When PbGeP2 in No. 122 is calculated with HSEsol, the theoretical electronic band gap is 0.23 eV.